{"compound": "ordered AlAs0.5P0.5", "space_group": "No. 115", "method": "PET-MAD-S 1.6+D3(BJ) (machine-learned potential)", "E_mix (ref. AlP and AlAs, both F-43m) [meV/atom]": 7.380}